HSE predicts that Nb3W2Mo2 [R-3m] has a calculated band gap of 0.00 eV.

r²SCAN+rVV10 gives Ga2S3 [R-3m] (at 6 GPa) a calculated band gap of 0.00 eV. When Ga2S3 (α) at ambient pressure is measured, the band gap is 3.42 eV (77 K, transmission and reflectivity).

GGA-PBEsol gives Ni₂Au₂In₃Sn [Pmm2, orthorhombic] a calculated band gap of 0.00 eV.

DD-RSH-CAM predicts that Ag3NbSeTe3 [R3m] has a calculated band gap of 2.02 eV.

BLYP+U+SOC gives NdAlSi2 [P-3m1] (+1.6% biaxial strain in the (0001) plane) a calculated band gap of 0.00 eV.

r²SCAN predicts that HfZrTi₆N₈ [Fmmm, orthorhombic] (applied [100]–[010] shear of +1.5%) has a calculated band gap of 0.00 eV.

LDA+U gives cubic perovskite PbVO₃ a calculated band gap of 0.00 eV.

LAK predicts that TiMoCo₆ [P6̄m2, hexagonal] (under 4 GPa) has a calculated band gap of 0.00 eV.

BEEF-vdW gives Ag₈In₃ [C2/m, monoclinic] (applied [100]–[010] shear of +1.2%) a calculated band gap of 0.00 eV.

mTASK gives Mg₂SbAs₃ [Cmc2₁, orthorhombic] (under 1.5 GPa) a calculated band gap of 1.38 eV.

HSE06+D3(BJ) predicts that HfZrI4Cl2 [C2] (+1% biaxial strain in the (001) plane) has a calculated band gap of 0.58 eV.

LAK predicts that TiMoGe [Pnma] (at 2.5 GPa) has a calculated band gap of 0.00 eV.

MS0 predicts that Zr2GaB [R-3m] (-0.5% biaxial strain in the (11-20) plane) has a calculated band gap of 0.00 eV.

GW (G0W0@r²SCAN) gives TlNiAlF₆ [P312, trigonal] (under biaxial strain of +3.6% in the (0001) plane, other dimensions fixed) (remark: doubtful: the step to a band edge, which was taken from another method's bands, may not hold here) a calculated band gap of 7.82 eV.

rSCAN predicts that Cs₂AuRhCl₆ [Fm3̄m, cubic] has a calculated band gap of 0.40 eV.

DFT-LDA gives W₃VTe₈ [P6̄m2, hexagonal] a calculated band gap of 0.00 eV.